{"compound": "Ca2La2O5", "space_group": "Cmcm", "method": "r2SCAN", "calculated E_g [eV]": 3.17}
{"compound": "CoBaN", "space_group": "Cmcm, #63", "system": "double counting: following, bands: pbesol, kelvin: 600", "method": "PBEsol+DMFT at 600 K, paramagnetic", "gap in the paramagnetic DMFT spectral function [eV]": 0.0, "m*/m_band (DMFT)": 4.88, "DMFT electronic specific heat coefficient per formula unit [mJ/(mol K²)]": 50.6, "maximum persistent local magnetic moment along one axis in the paramagnetic state (DMFT) [Bohr magnetons]": 1.30, "maximum root-mean-square z component of the instantaneous local moment in DMFT [Bohr magnetons]": 1.82}
{"compound": "Sb2B9N9", "space_group": "P321, #150", "method": "derived from diffusion Monte Carlo on cohesion (with LDA's fixed nodes) and from the RPA on formation and cohesion (on r²SCAN's orbitals)", "cohesive-energy deficit in the random-phase approximation (RPA) [eV atom⁻¹]": 0.30}
{"compound": "Hf2PdO5", "space_group": "P4/mbm, #127", "method": "r2SCAN", "magnetization M [μB/atom]": 0.00}
{"compound": "CsCr2OsO6", "space_group": "P6322", "method": "r2SCAN", "r²SCAN-calculated μ_0M_s [T]": 0.00}
{"compound": "MnV2", "space_group": "I4/mmm, #139", "method": "r2SCAN", "mass per unit volume [g/cm3]": 7.02, "E_hull (compound itself excluded from the hull) [meV/atom]": 13, "atomization energy per atom [eV atom⁻¹]": 4.33, "total density of states (TDOS) at E_F [per eV per atom]": 0.49}
{"compound": "ZnAuRhLa", "space_group": "Pmma, #51", "method": "r²SCAN+rVV10", "heat of formation [eV atom⁻¹]": -0.67}
{"compound": "SrCaO2", "space_group": "R-3m", "system": "no spin", "method": "r2SCAN", "mass per unit volume [g/cm3]": 4.30, "atomization energy per atom [eV atom⁻¹]": 5.46}
{"compound": "Co2Pt3", "space_group": "P-3m1", "method": "r2SCAN", "elastic shear modulus [GPa]": 81, "tensile modulus [GPa]": 218}
{"compound": "ZrMgSe3", "space_group": "P2_1/m, #11", "method": "r²SCAN+rVV10", "heat of formation [eV atom⁻¹]": -1.52}
{"compound": "Bi2GaSnTe6", "space_group": "P21/m", "method": "r²SCAN+rVV10", "heat of formation [eV atom⁻¹]": -0.27}
{"compound": "NiScRhO5", "space_group": "P21/c", "method": "r²SCAN+U", "mass per unit volume [g/cm3]": 5.95, "E_hull (compound itself excluded from the hull) [meV/atom]": 60, "total density of states (TDOS) at E_F [per eV per atom]": 0.21}